r2SCAN+rVV10 gives an N atom (in C7H12HfNO2; bonded to 2 C and Hf; accepting an H bond from O) of the adsorbed product of the step O-Hf(C5H5)(NMe2)2* + H2O2 → O-Hf(C5H5)(NMe2)(OOH)* + HNMe2 (earlier: HfCp(NMe2)3 binds at O-H and loses NMe2 as HNMe2) on OH-terminated α-cristobalite SiO<sub>2</sub>(101) bearing 4.9 single Si–OH groups per square nanometer (adsorption density 0.61 nm⁻²) (remark: the product may have lower forms) a bond distance R(N–C) of 1.46 Å, a bond distance R(N–Hf) of 2.08 Å, a H-to-acceptor distance in the hydrogen bond received from oxygen of 1.94 Å and a height relative to the topmost heavy atom of the surface before adsorption of 2.3 Å.
r2SCAN+rVV10 gives an N atom (bonded to C and W, and to Al of the surface) of intact adsorbed W(NtBu)2(NMe2)2 on clean α-Al<sub>2</sub>O<sub>3</sub>(0001) (adsorption density 0.73 nm⁻²) a bond distance R(N–C) of 1.50 Å, a bond distance R(N–W) of 1.88 Å, a N–Al bond length to the surface of 1.99 Å and a height relative to the topmost heavy atom of the surface before adsorption of 2.2 Å.